Formula, Symmetry, System, Theory, Remark, Result
Ga4As3Sb, #160, "neutral As-on-Sb antisite (AsSb), 32-atom cell", DFT (PBE), -, calculated energy separation between the highest filled and lowest empty states 0.000 eV
SrCaW2O8, #82, -, revTPSS, -, calculated width of the largest electronic gap close to E_F 4.231 eV; calculated energy separation between the highest filled and lowest empty states 4.231 eV
Cd3ZnS4, #1, "neutral Cd-on-Zn antisite (CdZn), 32-atom cell, from the pure elements", DFT-LDA, -, E_form 0.37 eV
β-SiC, -, "neutral C vacancy (VC), 54-atom cell", DFT (PBEsol), doubtful, net spin magnetisation per cell 0.003 μB
(100)-oriented orthorhombic Ag3Sn surface, -, 4.8 Å film, DFT-LDA, doubtful: it includes the strain energy of another functional's geometry, γ_surf 0.93 J/m^2
α-Si3N4, P31c, "C substituting for N (site 2 of 4), 1 in 16", DFT (PBE), -, cell parameter a 7.923 Å; lattice parameter c 5.615 Å; average bond length at the dopant site (3 nearest neighbors) 1.825 Å; ΔV_atom/V_atom 1.144 %
NiSi2, Fm-3m, "neutral Si-on-Ni antisite, 24-atom cell, Si-rich", PET-OMat-S (machine-learned potential), -, E_form 2.32 eV
(11-20)-oriented hexagonal MoP surface, -, 6.5 Å film, DFT (PBE), -, average nearest-neighbor distance 2.415 Å; height difference between the highest and lowest nuclei in the film 5.130 Å; closest atom–atom distance 2.380 Å